{"formula": "GaAlNBi", "sg": "Pmn21", "xc": "rev-vdW-DF2", "R(589 nm) [%]": 49.45, "refractive index n (λ = 589 nm)": 2.058, "imaginary part of the refractive index at 589 nm": 2.633, "refractive index n (λ = 193 nm)": 1.218, "imaginary part of the refractive index at 193 nm": 1.813}
{"formula": "Ag2WBr6", "sg": "R-3", "case": "+1.5% biaxial strain in the (0001) plane", "xc": "rev-vdW-DF2", "R(589 nm) [%]": 13.38, "refractive index n (λ = 589 nm)": 2.021, "imaginary part of the refractive index at 589 nm": 0.454, "refractive index n (λ = 193 nm)": 2.173, "imaginary part of the refractive index at 193 nm": 1.231}
{"formula": "SnSe", "sg": "I4/mmm", "measured": "SnSe (Pnma): refractive index 3.595 (extrapolated to infinite wavelength)", "xc": "OFR2", "R(589 nm) [%]": 54.78, "imaginary part of the refractive index at 589 nm": 3.027, "refractive index n (λ = 193 nm)": 1.343, "imaginary part of the refractive index at 193 nm": 1.462}
{"formula": "tetragonal Cu₅AgP", "sg": "P4/mmm", "case": "applied [110]–[001] shear of +4.5%", "xc": "r2SCAN meta-GGA", "R(589 nm) [%]": 57.96, "refractive index n (λ = 589 nm)": 2.232, "imaginary part of the refractive index at 589 nm": 3.285, "refractive index n (λ = 193 nm)": 1.269, "imaginary part of the refractive index at 193 nm": 1.653}
{"formula": "tetragonal ordered Ta₂Se₀.₂₅S₀.₇₅", "sg": "I4mm", "xc": "r2SCAN+D3(BJ)", "R(589 nm) [%]": 51.00, "refractive index n (λ = 589 nm)": 2.655, "imaginary part of the refractive index at 589 nm": 2.884, "refractive index n (λ = 193 nm)": 2.028, "imaginary part of the refractive index at 193 nm": 2.533}
{"formula": "tetragonal Mn₂FePtPd₂", "sg": "P4mm", "case": "uniaxial strain ε = -1.5% along [110]", "xc": "r2SCAN meta-GGA", "remark": "not the ground state", "R(589 nm) [%]": 55.22, "refractive index n (λ = 589 nm)": 2.332, "imaginary part of the refractive index at 589 nm": 3.119, "refractive index n (λ = 193 nm)": 1.088, "imaginary part of the refractive index at 193 nm": 1.859}
{"formula": "Ca3Ga2O6", "sg": "I4/mmm", "xc": "TASK", "R(589 nm) [%]": 8.178, "refractive index n (λ = 589 nm)": 1.801, "imaginary part of the refractive index at 589 nm": 0.000, "refractive index n (λ = 193 nm)": 2.062, "imaginary part of the refractive index at 193 nm": 0.187}
{"formula": "tetragonal Hf₂VIn", "sg": "P4/mmm", "case": "(001)-plane biaxial strain: -0.5%", "xc": "GGA-PBEsol", "R(589 nm) [%]": 52.26, "refractive index n (λ = 589 nm)": 4.434, "imaginary part of the refractive index at 589 nm": 2.760, "refractive index n (λ = 193 nm)": 1.114, "imaginary part of the refractive index at 193 nm": 1.982}
{"formula": "orthorhombic Mo₂IrCo₅", "sg": "Amm2", "case": "applied [010]–[100] shear of +2.25%", "xc": "r2SCAN meta-GGA", "R(589 nm) [%]": 67.83, "refractive index n (λ = 193 nm)": 0.960}
{"formula": "orthorhombic TiS₅", "sg": "Cmcm", "xc": "r2SCAN+D3(BJ)", "R(589 nm) [%]": 35.91, "refractive index n (λ = 589 nm)": 3.175, "imaginary part of the refractive index at 589 nm": 1.544, "refractive index n (λ = 193 nm)": 1.468, "imaginary part of the refractive index at 193 nm": 1.586}
{"formula": "tetragonal BaV₄O₆", "sg": "P4/mmm", "case": "lattice parameters set to BaNb₄O₆ values", "xc": "GGA-PBEsol", "remark": "doubtful", "R(589 nm) [%]": 36.09, "refractive index n (λ = 589 nm)": 2.020, "imaginary part of the refractive index at 589 nm": 1.877, "refractive index n (λ = 193 nm)": 1.910, "imaginary part of the refractive index at 193 nm": 1.565}
{"formula": "rhombohedral Zr₂Ta₃Cr", "sg": "R3̄m", "xc": "WC", "R(589 nm) [%]": 62.23, "refractive index n (λ = 589 nm)": 3.983, "imaginary part of the refractive index at 589 nm": 4.165, "refractive index n (λ = 193 nm)": 1.285, "imaginary part of the refractive index at 193 nm": 2.669}